When H-decorated O vacancy near the interface of amorphous HfO2 on amorphous SiO2 (1.2 Å into the a-HfO2 from interface 1) is calculated with HISS (remark: one site in one model; a metastable level in HSE06; includes a wider rearrangement of the stack; its rebonding leaves an atom further out short of a bond; its depth differs with its charge; the same calculation in HSE06 missed its lab check), the defect level (0/-1) above EV of a-HfO2 is 5.26 eV.
When O-vacancy defect near the interface of an amorphous HfO2 film on amorphous Al2O3 (within a-HfO2, 4.1 Å beyond interface 2, first shell of 3 Hf) is calculated with r²SCAN (remark: one site in one model; the glass itself may hold the carrier; a lower structure may be missing; the same calculation in HSE06 missed its lab check), the defect level (+2/+1) above EV of a-HfO2 is 3.94 eV.